First-principles data

Q: What does DFT-PBE give for PdAuPb4 (space group I422)?
A: The density of states within about 0.4 eV of the Fermi level is 0.466 states/eV per atom.

Task: estimate the DFT-PBEsol result for ordered Hf0.2Ti0.8SSe (space group P3m1) (remark: doubtful).
Answer: density of states within about 0.4 eV of the Fermi level 0.259 states/eV per atom

Q: What does DFT-PBEsol give for a neutral C vacancy in GeSi4C (space group P3m1) (24-atom cell) (remark: doubtful)?
A: The density of states within about 0.4 eV of the Fermi level is 0.196 states/eV per atom.

Task: estimate the DFT (LDA) result for thiospinel NiCo2S4.
Answer: density of states within about 0.4 eV of the Fermi level 0.489 states/eV per atom

Task: estimate the DFT-PBEsol result for ordered Hf0.5Ti0.5Si0.5Ge0.5 (space group P1).
Answer: density of states within about 0.4 eV of the Fermi level 0.398 states/eV per atom

Task: estimate the MS2 result for TaV2Nb3N6 (space group P-62m).
Answer: density of states within about 0.4 eV of the Fermi level 0.119 states/eV per atom

Q: What does PBE+D3 give for a neutral Ga-on-As antisite (next to 3 Ga and 1 In) in InGa2SbAs2 (space group P3m1) (24-atom cell)?
A: The density of states within about 0.4 eV of the Fermi level is 0.239 states/eV per atom.

Q: What does DFT-r2SCAN give for Cd substituting for Al (next to 6 Al and 6 Nb) in NbMoAlC (space group P-6m2) (25% Cd)?
A: The density of states within about 0.4 eV of the Fermi level is 0.502 states/eV per atom.

Task: estimate the DFT-PBE result for V substituting for Ta in TaGeSi (space group P3212) (1 in 9).
Answer: density of states within about 0.4 eV of the Fermi level 0.339 states/eV per atom

Q: What does DFT-PBEsol give for InTe (space group Fm-3m)?
A: The density of states within about 0.4 eV of the Fermi level is 0.418 states/eV per atom.

Task: estimate the DFT-r2SCAN result for Ta substituting for W (next to 4 Mo and 4 W) in WMo (space group C2/m) (1 in 12).
Answer: density of states within about 0.4 eV of the Fermi level 0.494 states/eV per atom

Task: estimate the optB88-vdW result for V_W⁰ in WP (space group I4_1md) (36-atom supercell).
Answer: density of states within about 0.4 eV of the Fermi level 0.431 states/eV per atom

Task: estimate the DFT-r2SCAN result for V_Ti⁰ (6-fold site) in alpha-Ti3C2Si (48-atom supercell).
Answer: density of states within about 0.4 eV of the Fermi level 0.260 states/eV per atom

Task: estimate the BLYP result for a neutral Sr vacancy (12-fold site) in Ba3Sr3GaBiO2 (space group P-4m2) (30-atom cell).
Answer: density of states within about 0.4 eV of the Fermi level 0.336 states/eV per atom

Task: estimate the PW91 result for Mn substituting for Co in Co (space group Fm-3m) (6.25% Mn).
Answer: density of states within about 0.4 eV of the Fermi level 1.294 states/eV per atom, spin polarisation near the Fermi level -37.06 %, net spin moment of the cell 26.35 μB and largest spin moment on one atom 2.608 μB

Q: What does DFT-PBEsol give for In substituting for Ge (site 2 of 2) in Ge2Si3C3Sn2 (space group R3m) (12.5% In)?
A: The density of states within about 0.4 eV of the Fermi level is 0.122 states/eV per atom.

Q: What does LDA (VWN) give for Ru3Rh (space group Pm-3m)?
A: The density of states within about 0.4 eV of the Fermi level is 1.017 states/eV per atom.

Q: What does optB88-vdW give for V_Au⁰ in δ-AuSn (32-atom supercell)?
A: The density of states within about 0.4 eV of the Fermi level is 0.366 states/eV per atom.

Task: estimate the r2SCAN+rVV10 result for Te_S (site 3 of 3) in ordered VS1.5Se0.5 (space group P3m1) (on 1 of 12 sublattice sites).
Answer: density of states within about 0.4 eV of the Fermi level 0.214 states/eV per atom, spin polarisation near the Fermi level -24.16 %, net spin moment of the cell 7.569 μB and largest spin moment on one atom 1.043 μB

Task: estimate the DFT (LDA) result for SrCu2Ga (space group R-3m).
Answer: density of states within about 0.4 eV of the Fermi level 0.440 states/eV per atom

Task: estimate the rev-vdW-DF2 result for Sb_Te (next to 3 Ta) in TaWTe4 (space group P-6m2) (6.25% Sb substitution).
Answer: density of states within about 0.4 eV of the Fermi level 0.461 states/eV per atom

Q: What does DFT-PBEsol give for a neutral B interstitial in Zr3Ti2Si3 (space group P63/mcm) (32-atom cell)?
A: The density of states within about 0.4 eV of the Fermi level is 0.607 states/eV per atom.

Q: What does DFT (LDA) give for V_Ni⁰ in KNi2Se2 (space group I4/mmm) (25-atom supercell)?
A: The density of states within about 0.4 eV of the Fermi level is 1.075 states/eV per atom.

Task: estimate the DFT-r2SCAN result for Fe substituting for Nb in NbMoSe4 (space group Pmma) (25% Fe).
Answer: density of states within about 0.4 eV of the Fermi level 0.388 states/eV per atom, spin polarisation near the Fermi level 32.84 %, net spin moment of the cell 0.166 μB and largest spin moment on one atom 2.611 μB